r2SCAN gives AgAsS2 (C2/c) an enthalpy of formation of -0.14 eV per atom. anisotropic Eliashberg theory in PBEsol gives Ti3Nb3HgIn (Pmm2, no. 25) an anisotropic Eliashberg Tc of 1.8 K. r2SCAN predicts that Rb4Au7Sn2 (R-3m, no. 166) has a ρph(300 K) along the best-conducting direction (r2SCAN) of 61.28 μΩ-cm. r2SCAN+rVV10 gives AlBr3 (P21/c, no. 14) a highest Γ-point phonon frequency without LO–TO splitting of 490 cm-1, a frequency of the most intense Raman mode in the 120–400 cm⁻¹ range of 208 cm-1, a Raman efficiency of the most intense line between 120 and 400 cm⁻¹ of 218.7 10⁻⁹ per cm and steradian, a combined scattering efficiency of all Raman peaks from 120 to 400 cm⁻¹ (longitudinal optical phonons omitted) of 279.8 10⁻⁹ per cm and steradian and an integrated intensity of the strongest Raman peak between 120 and 400 cm⁻¹ relative to the whole spectrum of 39 %. r2SCAN gives RbVMoO6 (Cc) a magnetic moment per atom of 0.00 μB per atom. r2SCAN predicts that černýite (Cu2CdSnS4) has a highest hole effective mass in any crystal direction of 1.01 m0, a vertical energy spacing from the valence band edge to the next band below of 0.02 eV, a closest approach in energy of the next band to the lowest conduction band in the vicinity of the CBM of 1.90 eV, a minimum splitting between the top two valence bands near the VBM of 0.00 eV, an energy separation between the CBM and the opposite-spin conduction band edge of 0.00 eV and a splitting between the spin-up and spin-down valence band maxima of 0.00 eV. r2SCAN, of the electrons alone, at long wavelengths gives ScCl3 (R-3, no. 148) a n of 1.749 and a birefringence δ of 0.168. r2SCAN predicts that NaLiIn5 (P4/mmm, no. 123) has a fraction of incident solar radiation absorbed by a flat surface of 16 %, a localized surface plasmon resonance quality factor −ε1/ε2 at 250 nm of 2.01, a spectral reflectance at 250 nm of 71 %, a daylight transmittance at a film thickness of 10 nm of 20 %, a polarization contrast in reflectance at 250 nm of 4 points and an Ep,mid/Ep,max of the three principal plasma energies of 0.93. HSE06+D3 predicts that Bi3TeBr7 (P3, no. 143) has a computed Eg of 1.97 eV. a fit to the RPA's screening (on r2SCAN's bands) gives Sr3SnS4 (R3m) a range-separation parameter of 1.20 Å⁻¹. r2SCAN+rVV10 gives RbBi3O4Cl2 (P4/mmm, no. 123) a frequency of the lowest-lying optical mode of 40 cm-1, a maximum zone-center phonon frequency with LO-TO splitting of 516 cm-1 and a total hyperbolic bandwidth of 264 cm-1. the Wannier-Mott model (on r2SCAN's masses and permittivity) gives Ge2ON2 (Cmc21, no. 36) an excitonic binding energy EB from the Mott–Wannier model of 0.293 eV and an exciton radius in the hydrogenic Wannier-Mott model of 6.4 Å. r2SCAN gives La4As3 (I-43d, no. 220) a mass density of 6.60 g cm⁻³, an energy above the convex hull of competing phases of 40 meV atom⁻¹, an atomisation energy per atom of 5.01 eV per atom and an electronic density of states at the Fermi level N(EF) of 1.10 per eV per atom. r2SCAN gives Li2WO4 (P-1) a mass density of 5.86 g cm⁻³ and an atomisation energy per atom of 5.59 eV per atom. r2SCAN gives Pt3Al (R-3c, no. 167) a V/N of 14.7 Å^3/atom. PBEsol, from the Fermi surface predicts that NdRu2Rh2B4 (P-4, no. 81) has an average Drude plasma frequency of 2.26 eV. r2SCAN predicts that BaZn2V2O8 (P-3, no. 147) has a magnetic moment per atom of 0.00 μB per atom. HSE06 predicts that CaSnO3 (R3c, no. 161) has a computed smallest valence-to-conduction band separation at the same k-point of 4.16 eV and a computed energy gap including spin-orbit interaction of 3.98 eV. As measured, CaSnO3 (orthorhombic perovskite) has a band gap of 4.4 eV. r2SCAN with independent particles and HSE06's gap, at 589 nm gives Ga3Nb3Si2O13 (P-62m) a birefringence at 589 nm (if below the direct band gap) of 0.215 and a sub-direct-gap refractive index n(589 nm) of 2.44. at 800 nm, r2SCAN carried to HSE06's gap by Miller's rule predicts that ferroelectric NaNO2 (wavelength: 800) has a maximum phase-matched d_eff at 800 nm of 1.31 pm/V, a phase-matched second-harmonic figure of merit d_eff²/n³ at a fundamental wavelength of 800 nm of 0.59 pm²/V², a NLO coefficient d (powder average, λ = 800 nm) of 2.44 pm/V and a maximum second-order NLO coefficient d with the second harmonic co-polarized with the 800 nm pump of 4.03 pm/V. r2SCAN+rVV10 predicts that SrI2 (Pnma, no. 62) has a mass density of 4.12 g cm⁻³. Experiment gives SrI2 (SrI2-I orthorhombic, Pbca) a density of 4.59 g/cm³. PBEsol gives YIr3GaSi (C2/m, no. 12) a V/N of 16.3 Å^3/atom. r2SCAN+rVV10 predicts that Zr2CBr2 MXene has a mass density of 5.87 g cm⁻³, an atomisation energy per atom of 5.99 eV per atom and an electronic density of states at the Fermi level N(EF) of 0.23 per eV per atom. r2SCAN predicts that LaPd2H2 (P6/mmm, no. 191) has an avg. screening shift (Pd 3d5/2) of 0.72 eV.